First-principles data

Formula & System & Functional & Remark & Result \\
\hline
unsupported 6-cation-layer HfO2 (010) slab cleaved from the monoclinic P21/c phase & 1 NH3(ads) per side per cell, cell area 26 Å² & PBEsol on r²SCAN+rVV10 geometries & not checked against measurements; sensitive to the arrangement of H & abs(E_vac(top face) − E_vac(bottom face)) 0.01 eV \\
unsupported 6-cation-layer ZrO2 (010) slab cleaved from the monoclinic P21/c phase & 3 H2O(ads) per side per cell, cell area 27 Å² & r²SCAN+rVV10 & not checked against measurements; some molecules are loosely bound and turn easily; sensitive to the arrangement of H & abs(E_vac(top face) − E_vac(bottom face)) 0.02 eV; change in ionization potential relative to the bare film (from the bulk VBM, averaged over both surfaces) -2.31 eV \\
unsupported 5-cation-layer Hf0.5Zr0.5O2 (-111) slab cleaved from the monoclinic P21/c phase & alternating Hf and Zr planes, 3 NH3 adsorbed per 44 Å² cell on each surface & r²SCAN on r²SCAN+rVV10 geometries & not checked against measurements; sensitive to the arrangement of H & abs(E_vac(top face) − E_vac(bottom face)) 0.02 eV \\